Calculated properties

Task: estimate the ωB97M-V/SMD//B3LYP-D4 result for Si(SiH<sub>3</sub>)<sub>3</sub>-Cl + OH⁻ (Si-Cl cleavage in water, cluster model of halogen-etched Si) (associative attack at 1 molar etchant, with 4 more water molecules included explicitly) (remark: this method missed its lab check; no saddle was found, so a constrained structure stands in for it).
Answer: Gibbs energy of the first transition state relative to the separated reactants (Si-O forms, 25 °C) 29.9 kJ/mol

Task: estimate the DLPNO-CCSD(T)/CBS//B3LYP-D4 plus ωB97M-V/SMD solvation result for the aqueous cleavage of the Al-O bond of Al(OH)2(H2O)-OAl(OH)2(H2O) (a cluster model of Al2O3) by HCl (3 further explicit waters, etchant at 1 mol/L, its parts already together, a path on which the metal first binds the new group) (remark: this method missed its lab check; includes the metal's uptake of water; the metal may hold too few waters; forms with a further bridge, which can be much lower, were left out).
Answer: Gibbs energy of the first transition state relative to the separated reactants (Al-Cl forms and H transfer, 25 °C) -28.7 kJ/mol, Gibbs energy of the intermediate relative to the separated reactants (with the bond whole and a new group other than water on the metal, 25 °C) -44.7 kJ/mol and Gibbs energy of the product complex relative to the separated reactants (25 °C) -25.5 kJ/mol

Q: What does PBE0-D3(BJ)/SMD//B3LYP-D4 give for the aqueous cleavage of the Ga-N bond of Ga(OH)F(H2O)-NHGa(OH)2(H2O) (a cluster model of GaN) by HF with H3O⁺ (3 further explicit waters, etchant at 1 mol/L, its parts already together, a path on which the metal first binds the new group) (remark: this method missed its lab check; in ωB97M-V/SMD it lies below a neighboring minimum, so is no barrier from that side; includes the metal's uptake of water; the metal may hold too few waters; forms with a further bridge, which can be much lower, were left out)?
A: The Gibbs energy of the first transition state relative to the separated reactants (Ga-F forms, 25 °C) is -25.2 kJ/mol.

Q: What does DLPNO-CCSD(T)/CBS//B3LYP-D4 plus ωB97M-V/SMD solvation give for the Si–F bond-breaking reaction of Si(OH)<sub>3</sub>-F with water in the aqueous phase (1 extra explicit H2O, pure water, associative mechanism) (remark: this method missed its lab check; in ωB97M-V/SMD it lies below a neighboring minimum, so is no barrier from that side)?
A: The Gibbs energy of the first transition state relative to the separated reactants (Si-O forms, 25 °C) is 39.2 kJ/mol.